Computed values

Al1 Rh1 in Pm-3m, unsupported nanowire of diameter 1.55 nm with its axis along [111], made, modeled as a periodic Al37Rh37 cell of 74 atoms / r2SCAN (remark: this method missed its lab check on elements' work functions) / work function: 4.64 eV
PtAl in P213, free-standing 0.42 nm diameter [111] nanowire, 8 atoms per repeat, as Al4Pt4 / r2SCAN (remark: this method missed its lab check on elements' work functions; partly reconstructed from the ideal cut; counted from a Fermi level inside its gap) / work function: 4.13 eV
SiCl adlayer on the Si-terminated C54 TiSi2(111) surface, periodic surface cell of 1.36 square nanometres / rev-vdW-DF2 (remark: the surface itself rearranges; at best metastable in rev-vdW-DF2) / work function (5.9 per nm²): 5.46 eV / mean Bader charge per adsorbate (5.9 per nm²): -0.18 e / work function (11.0 per nm²): 5.52 eV / mean Bader charge per adsorbate (11.0 per nm²): -0.13 e
atomic Cl adsorbed on Ni-terminated δ-Ni2Si(100) (axes b < a < c), periodic surface cell of 1.05 square nanometres / rev-vdW-DF2 (remark: the surface itself rearranges; a forced packing, past saturation) / work function (13.4 per nm²): 6.58 eV / mean Bader charge per adsorbate (13.4 per nm²): -0.48 e
Mo in Im-3m, unsupported nanowire of diameter 1.04 nm with its axis along [110], made, 24 atoms in one repeat length / RPBE on rescaled r2SCAN geometries (remark: this method missed its lab check on elements' work functions) / work function: 3.95 eV
WSi2 in I4/mmm, free-standing 2.97 nm thick (101) film, 30 atomic layers, both faces Si-terminated and cut 0.99 Å above the next W layer / r2SCAN (remark: this method missed its lab check on elements' work functions) / work function: 5.11 eV
Ir in Fm-3m, unsupported (110) film with a thickness of 1.09 nm, made, thickness of 8 atomic planes / PBEsol on rescaled r2SCAN geometries (remark: this method missed its lab check on elements' work functions) / work function: 4.95 eV
surface-bound Al(CH3) on the mixed Al/Ir-terminated (110) plane of IrAl, periodic surface cell of 1.02 square nanometres / rev-vdW-DF2 / work function (1.0 per nm²): 4.87 eV / mean Bader charge per adsorbate (1.0 per nm²): 1.24 e / work function (2.9 per nm²): 4.42 eV / mean Bader charge per adsorbate (2.9 per nm²): 1.23 e / work function (3.9 per nm²): 4.35 eV / mean Bader charge per adsorbate (3.9 per nm²): 1.21 e